DFT results

formula & space group & system & theory & remark & result \\
\hline
Ba-Al-Sn compound Ba$_{5}$Al$_{5}$Sn & P$\bar{6}$m2 & DFT-r2SCAN optimised crystal structure & GGA-PBEsol & - & a-axis ρ₀λ figure of merit in the constant-mean-free-path approximation 45.4 ×10⁻¹⁶ Ω m²; ρ₀λ product along c (constant mean free path approximation) 36.6 ×10⁻¹⁶ Ω m²; ρλ product (constant mean free path, from the direction-averaged conductivity) 42.1 ×10⁻¹⁶ Ω m² \\
the reaction CCCHCO* → CHCO* + C2* on W(110) & - & - & rev-vdW-DF2 & not checked against measurements & ΔE$_{rxn}$ (species adsorbed separately) -0.90 eV \\
an extra Li atom in amorphous sp²-bonded BN & - & charge +1, Fermi level at mid-gap, mean over cells' lowest sites & r2SCAN+rVV10 on r2SCAN geometries & not checked against measurements; the glass is a bond-switching model; the glass settled further in some cells & insertion energy relative to bulk Li -1.71 eV; formation energy with μ_Li set to the energy of an isolated Li atom -3.33 eV \\
splitting of CH$_{2}$C(CH$_{2}$)N* into CH$_{2}$CN* + CH$_{2}$* on the mixed nickel/silicon-terminated NiSi(111) surface & - & - & harmonic transition-state theory on r2SCAN+rVV10//rev-vdW-DF2 & the same calculation in rev-vdW-DF2 missed its lab check on barriers; the surface itself rearranges & log10 k$_{f}$(200 °C) in s⁻¹ -8.4; log10 k$_{f}$(300 °C) in s⁻¹ -4.6; log10 k$_{f}$(400 °C) in s⁻¹ -1.9; log10 of the reverse rate coefficient in s⁻¹ per surface site at 300 °C, for unit coverages of the reacting species -2.6 \\
the aqueous reaction CH3C(O)OOH + GeHF2(SiH3) → CH3COOH + GeHF2(OSiH3) & - & undissociated molecules at 1 mol/L in pure water, no explicit solvent & ωB97M-V/C-PCM//B3LYP-D4 & checked against only a few measurements & ΔG at 25 °C -440.9 kJ/mol \\
O interstitial in amorphous In-Ga-Zn-O (In:Ga:Zn = 4:1:1) & - & site with a peroxo group for q = 0, binding Zn (2.04 Å) and two In (2.20, 2.46 Å) through one O, and two In (2.10, 2.35 Å) through the other & DD-PBE0 & a learned potential made the glass; not checked against measurements, and a related check on crystals missed; a single hole may be bound too weakly; one site in one model & (0/-1) level's depth below the conduction band minimum 0.62 eV; (-1/-2) level's depth below the conduction band minimum 1.54 eV; (0/-1) level relative to the valence band maximum 2.26 eV; (-1/-2) level relative to the valence band maximum 1.33 eV \\
an isolated pair of neutral As and Cd atoms & - & lowest electronic state found & scalar-relativistic r2SCAN & - & relative energy E$_{rel}$ of the second-lowest vs. the lowest electronic configuration found at 2 Å 0.56 eV; relative energy E$_{rel}$ of the second-lowest vs. the lowest electronic configuration found at 2.2 Å 0.10 eV; relative energy E$_{rel}$ of the second-lowest vs. the lowest electronic configuration found at 2.4 Å 0.28 eV; relative energy E$_{rel}$ of the second-lowest vs. the lowest electronic configuration found at 2.6 Å 0.60 eV \\
ordered Hf$_{0.5}$Zr$_{0.5}$O$_{2}$ & Pc & N–vacancy complex (N$_{O}$–V$_{O}$), polar orthorhombic phase, Hf and Zr in alternate (001) planes, charge +1, on the O site with 2 Hf at 2.04 to 2.13 Å and 1 Zr at 2.17 Å and the O site with 2 Hf at 2.13 to 2.25 Å and 2 Zr at 2.13 to 2.26 Å, atom: N with 2 Hf at 2.06 to 2.26 Å, 2 Zr at 2.13 to 2.23 Å and 3 O at 2.59 to 2.67 Å, part of the defect & r²SCAN & - & net Bader charge on N in the ground state -1.71 e \\
InGaZnO$_{4}$ (indium gallium zinc oxide) & P2/m & Mg–Sn complex (Mg$_{Zn}$–Sn$_{Ga}$), Ga and Zn ordered in rows, charge +1, atom: O with 1 Ga at 1.91 Å, 1 Mg at 1.99 Å, 1 Sn at 1.99 Å and 1 Zn at 2.41 Å, 2.0 Å from the defect & HSE06 ΔSCF on r2SCAN geometries & such values missed their lab check & oxygen 1s core-electron binding energy minus its value at the same site in the defect-free lattice 0.73 eV; O 1s core-level shift with respect to the site-averaged pristine bulk value 1.01 eV \\
Al-Sc compound Al$_{3}$Sc & Pm$\bar{3}$m & freestanding 1.18 nm (111) film, 5 monolayers & r²SCAN & - & relaxed d_1,2 (top layer = 1) 2.419 angstrom; relaxed d_2,3 (top layer = 1) 2.381 angstrom; relaxed d_3,4 (top layer = 1) 2.381 angstrom \\
oxygen vacancy close to the interface between amorphous Al$_{2}$O$_{3}$ and ($\bar{2}$01) β-Ga$_{2}$O$_{3}$ & - & 3.1 Å into the β-Ga2O3 from interface 2, at a site bonded to 3 Ga & HISS & one site in one model; shallow levels aren't counted & stable charge with the Fermi level at the VBM of β-Ga2O3 2 e; stable charge with the Fermi level at the CBM of β-Ga2O3 0.00 e \\
surface reaction CH$_{3}$C_ads → CH$_{3}$_ads + C$_{ads}$ at the Al-terminated (100) surface of RuAl & - & - & RPBE//rev-vdW-DF2 & not checked against measurements & ΔE$_{rxn}$ (species adsorbed separately) -0.30 eV \\
OH⁻-induced splitting of Si(OSiH$_{3}$)(OH)$_{2}$-OSiH$_{3}$ (SiO$_{2}$ model cluster) at its Si–O bond under aqueous conditions & - & 3 extra explicit H2O, [etchant] = 1 M, associative pathway & ωB97M-V/SMD//B3LYP-D4 & this method missed its lab check & ΔE$_{el}$(separated reactants → reactant complex) -94.4 kJ/mol; electronic energy change from the isolated reactants to the first TS (silicon–oxygen bond formation and hydrogen transfer) -45.5 kJ/mol; electronic energy change on forming the intermediate adduct from the isolated reactants -93.2 kJ/mol; relative electronic energy of TS2 (Si-O scission, separated reactants as zero) -60.8 kJ/mol; electronic energy of the product complex relative to the isolated reactants -90.3 kJ/mol \\
bare Al(111) & - & F atom (in F5W; bonded to W; one of 3 alike) of reacted WF6 (split into F5W (on Al) and F (on Al)), coverage 0.91 per nm² & r2SCAN ΔSCF on r2SCAN+rVV10 geometries & not checked against measurements; other products may be lower & F 1s BE shift (after adding the work function of the surface without adsorbates, reference: F attached to W in WF$_{6}$ vapor) -5.14 eV; initial-state term of ΔE$_{B}$(F 1s) relative to F attached to W in WF$_{6}$ gas, after adding the work function Φ of the adsorbate-free surface -2.24 eV; F 1s final-state shift (screening part only) vs. W-bonded F in WF$_{6}$(g), after adding the adsorbate-free surface work function -2.90 eV \\
(CH3)3CNH2 adsorbed on N/Ti-terminated TiN(100) & - & - & detailed balance with unit sticking on rev-vdW-DF2 & this method missed its lab check on binding energies & log10 of the desorption rate constant in s⁻¹ at 200 °C 6.6; log10 of the desorption rate constant in s⁻¹ at 300 °C 8.4; log10 of the desorption rate constant in s⁻¹ at 400 °C 9.6 \\
reaction AlI* → Al* + I* on Al-terminated θ-CuAl2(001) & - & - & harmonic transition-state theory on optB88-vdW//rev-vdW-DF2 & the same calculation in rev-vdW-DF2 missed its lab check on barriers & log10 k$_{f}$(200 °C) in s⁻¹ 11.6; log10 k$_{f}$(300 °C) in s⁻¹ 11.7; log10 k$_{f}$(400 °C) in s⁻¹ 11.7; log10 of the reverse rate coefficient in s⁻¹ per surface site at 300 °C, for unit coverages of the reacting species 10.0; log10 γ at 300 °C, γ = reaction probability per gas-surface collision 0.0 \\